Co₁₅V₂Y₂ (space group #166) / r²SCAN + spin-orbit coupling / orbital magnetic moment of yttrium with spins along c -0.024 μB / orbital magnetic moment of vanadium with spins along c -0.025 μB / Y orbital moment for magnetization along the a axis -0.018 μB
Ir₉FeTa₂ (space group #123) / r²SCAN + spin-orbit coupling / orbital magnetic moment of tantalum with spins along c -0.008 μB
Al₅Fe₂Ti (space group #139) / r²SCAN + spin-orbit coupling / orbital magnetic moment of iron with spins along c 0.059 μB / Fe orbital moment for magnetization along the a axis 0.063 μB
CoMnTi₄ (space group #123) / r²SCAN + spin-orbit coupling / orbital magnetic moment of manganese with spins along c 0.005 μB / Mn orbital moment for magnetization along the a axis 0.005 μB / Co orbital moment for magnetization along the a axis 0.038 μB
RhNi₆Fe (space group #123) / r²SCAN + spin-orbit coupling / orbital magnetic moment of iron with spins along c 0.051 μB / orbital magnetic moment of rhodium with spins along c 0.081 μB / Fe orbital moment for magnetization along the a axis 0.058 μB / Rh orbital moment for magnetization along the a axis 0.104 μB
Co2Pt3Cu (space group P4/mmm) / r²SCAN + spin-orbit coupling / orbital magnetic moment of cobalt with spins along c 0.097 μB / orbital magnetic moment of copper with spins along c -0.004 μB / Co orbital moment for magnetization along the a axis 0.065 μB / Cu orbital moment for magnetization along the a axis -0.014 μB
AlMnRh₂ (space group #123) / r²SCAN + spin-orbit coupling / Mn orbital moment for magnetization along [1 1̄ 0] 0.017 μB / orbital magnetic moment of manganese with spins along c 0.016 μB
Au₂Pd₅Ni₂ (space group #2) / r²SCAN + spin-orbit coupling / orbital magnetic moment of nickel with spins along [−0.15 1 −0.29] 0.072 μB / orbital magnetic moment of gold with spins along [−0.15 1 −0.29] 0.012 μB / orbital magnetic moment of nickel with spins along [1 0.26 0.48] 0.073 μB / orbital magnetic moment of gold with spins along [1 0.26 0.48] 0.012 μB